DFT results

* Be1 Se2 Zn1 in Cm, monoclinic: DFT-HSE06 shortest Be nearest-neighbour distance 2.219 Å, longest center-to-vertex distance in the Be coordination polyhedron 2.280 Å